First-principles data

ordered Ga₀.₄Al₀.₆P₀.₂Sb₀.₈ (R3m, No. 160), sheared by +3% between the [0001] and [112̄0] axes / DFT-HSE06 / calculated direct gap Eg,dir: 0.647 eV / strain energy per atom: 2.468 meV/atom / σ_shear: 0.966 GPa
ZrMoSe₃Te (P3m1, No. 156), +0.5% biaxial strain parallel to (0001) / r2SCAN+rVV10 / lattice parameter along the a axis: 3.534 Å / lattice constant c: 13.42 Å / crystal density: 6.310 g cm⁻³ / mean nearest-neighbour (NN) spacing: 2.652 Å / minimum first-shell distance around Te: 2.899 Å / distance from tellurium to the furthest atom in its first coordination sphere: 2.899 Å